Simulation summary

Mg-doped Ir Σ5 (210)[001] symmetric tilt grain boundary (fcc), one Ir atom replaced by solute per 0.83 nm² of GB, 3.7 Å from the boundary plane by DFT (r2SCAN) (remark: this method missed its lab check) -> energy of the segregated solute minus that of the solute on a substitutional site in bulk Ir -0.06 eV
W at the coincidence interface of Ir(111) with O-terminated α-quartz SiO2(0001), substituting on the most compressed Ir site, one solute atom per 0.83 nm², matched at 13:4 surface cells, rotated by 13.9°, SiO2 strained by -0.4% and -0.4% by DFT (r2SCAN) (remark: not checked against measurements; an idealized interface, with no sites tried inside the SiO2; the partner has distorted) -> energy of the segregated solute minus that of the solute on a substitutional site in bulk Ir -0.82 eV